4H-SiC, Mn on the Si site (Mn_Si), 4H polytype, charge +1, spin 1, on the hexagonal site of Si, about C3v symmetry, nucleus: Si with 4 C at 1.87 to 1.90 Å, 3.11 Å from the atom with the most spin, mean of 3 alike by DD-PBE0 on HSE06 geometries (remark: may be spin-contaminated) => net spin within the atom's Voronoi cell 0.009 electrons